DFT results

We ran r2SCAN+rVV10 on Ge₂Bi₂S₂Te₃ (R3m) ((0001) in-plane biaxial strain of -1.6%) and found that its strain normal to the (0001) plane is 1.608 %.

When Ge₆Si₃C (R3m) ((0001) in-plane biaxial strain of +2.4%) is calculated with r2SCAN meta-GGA, the strain normal to the (0001) plane is -0.811 %.

When InBP₂ (P3m1) ((0001) in-plane biaxial strain of -0.75%) is calculated with r2SCAN meta-GGA, the strain normal to the (0001) plane is 0.227 %.

When Ga₃AlSe₃S (P3m1) ((0001) in-plane biaxial strain of -1.5%) is calculated with HSE06+D3, the strain normal to the (0001) plane is 0.893 %.

We ran DFT (PBEsol) on rhombohedral dichromium triselenide (R3̄) ((0001) in-plane biaxial strain of -2%) and found that its strain normal to the (0001) plane is 1.817 %.

We ran r2SCAN meta-GGA on ZnS (P63mc) (+3% biaxial strain in the (0001) plane) and found that its strain normal to the (0001) plane is -1.798 %.

We ran r2SCAN meta-GGA on CaLaPd2As2 (P-3m1) (-2.25% biaxial strain in the (0001) plane) and found that its strain normal to the (0001) plane is 1.681 %.

We ran r2SCAN meta-GGA on La2VNiO6 (R-3) (-0.5% biaxial strain in the (0001) plane) (remark: not the ground state) and found that its strain normal to the (0001) plane is 0.418 %.